α-quartz SiO<sub>2</sub>, interstitial Cu, charge +2, spin 1/2, about C1 symmetry, nucleus: O with 2 Si at 1.65 to 1.67 Å and 1 Cu at 2.26 Å, 2.26 Å from the atom with the most spin / HSE06 hybrid DFT / ¹⁷O A<sub>iso</sub>: -19.3 MHz / ¹⁷O axial hyperfine parameter b with A∥ = a + 2b: -6.56 MHz / spin density integrated over the atom's Voronoi cell: 0.032 electrons / spin-up minus spin-down s occupation in the atom's PAW sphere: 0.002 electrons / net p-electron spin within the atom's projector augmented-wave sphere: 0.029 electrons
monoclinic HfO2 (space group P21/c), Ru on Hf's site, charge -1, spin 1/2, about C1 symmetry, nucleus: O with 1 Ru at 2.00 Å and 2 Hf at 2.04 to 2.06 Å, 2.0 Å from the atom with the most spin / PBEsol on HSE06 geometries / ¹⁷O A<sub>iso</sub>: -0.73 MHz / ¹⁷O axial hyperfine parameter b with A∥ = a + 2b: -5.51 MHz / ¹⁷O C<sub>Q</sub>: -3.61 MHz / spin density integrated over the atom's Voronoi cell: 0.030 electrons